First-principles data

compound  case  functional  remark  reaction energy of the ligand uptake step [eV]
α-AlF3(11-20) slab  reaction Al(acac)* + F* + Sn(acac)2(g) → Al(acac)2* + SnF(acac)(g) at a top Al atom (originally bonded to 5 F), periodic surface cell, 1.39 nm² in area  RPBE//r2SCAN+rVV10  not checked against measurements; a state may be metastable  0.30
chlorinated monoclinic HfO2(-111), with 9.2 Cl per nm²  reaction Hf* + Cl* + Htfac(g) → Hf(tfac)* + HCl(g) (tfac = trifluoroacetylacetonate) at a top Hf atom (originally bonded to 4 O and 3 Cl), 1.31 nm² cell  RPBE//r2SCAN+rVV10  not checked against measurements; includes the strain of a crowded layer; may include a rearrangement of the surface  -1.84
HfF4(100) slab with one more HfF4 unit  reaction HfCl2* + F* + HCl(g) → HfCl3* + HF(g) at the added Hf atom (originally bonded to 6 F), periodic surface cell, 1.52 nm² in area  rev-vdW-DF2//r2SCAN+rVV10  not checked against measurements  0.15
(001) CuCl2  reaction Cu* + Cl* + H2(g) → CuH* + HCl(g) at a top Cu atom (originally bonded to 4 Cl), periodic surface cell, 1.67 nm² in area  rev-vdW-DF2//r2SCAN+rVV10  not checked against measurements; a lower magnetic state may exist; a state may be metastable; its electronic state is in doubt  0.53
δ-ZnCl2(100)  reaction Zn(NMe3)* + NMe3(g) → Zn(NMe3)2* at a top Zn atom (originally bonded to 4 Cl), 1.82 nm² cell  RPBE//r2SCAN+rVV10  not checked against measurements; a state may be metastable; includes a rearrangement of the surface  0.81
(100) LiF  reaction Li* + F* + SiI4(g) → LiI* + SiFI3(g) at a top Li atom (originally bonded to 5 F), periodic surface cell, 1.18 nm² in area  HSE06-D3(BJ)//r2SCAN+rVV10  not checked against measurements  -0.25
fluorinated β-Ga2O3 (010) surface with an F coverage of 11.6 nm⁻²  reaction Ga(CH3)2* + F* + CH4(g) → Ga(CH3)3* + HF(g) at a top Ga atom (originally bonded to 3 F and 2 O), periodic surface cell, 1.37 nm² in area  HSE06-D3(BJ)//r2SCAN+rVV10  not checked against measurements; a state may be metastable; the surface is metastable, as it has a lower form  1.86
(110) ZnF2  reaction Zn(C2H5)* + F* + Zn(C2H5)2(g) → Zn(C2H5)2* + ZnF(C2H5)(g) at a top Zn atom (originally bonded to 5 F), periodic surface cell, 1.65 nm² in area  r2SCAN+rVV10  not checked against measurements; a state may be metastable  1.84
fluorinated wurtzite ZnO(10-10), with 11.9 F per nm²  reaction ZnI* + F* + HI(g) → ZnI2* + HF(g) at a top Zn atom (originally bonded to 4 F and 1 O), 1.34 nm² cell  RPBE//r2SCAN+rVV10  not checked against measurements; a state may be metastable; the surface is metastable, as it has a lower form  -0.07
clean (0001) facet of α-Al2O3  reaction Al* + Hacnac(g) → Al(acnac)* + H* (on O) (acnac = 4-iminopent-2-en-2-olate) at a top Al atom (originally bonded to 3 O), periodic surface cell, 1.37 nm² in area  rev-vdW-DF2//r2SCAN+rVV10  not checked against measurements  -2.80
fluorinated bixbyite In2O3(111) with 3.4 F/nm²  reaction In* + F* + HCl(g) → InCl* + HF(g) at a top In atom (originally bonded to 3 O and 3 F), periodic surface cell, 1.78 nm² in area  rev-vdW-DF2//r2SCAN+rVV10  not checked against measurements  -0.37
NiCl2(10-14)  reaction Ni(THF)* + THF(g) → Ni(THF)2* at a top Ni atom (originally bonded to 5 Cl), 1.44 nm² cell  rev-vdW-DF2//r2SCAN+rVV10  not checked against measurements  0.09